HSE06 predicts that Co₈Al (I4/mmm) has a calculated Eg of 0.00 eV.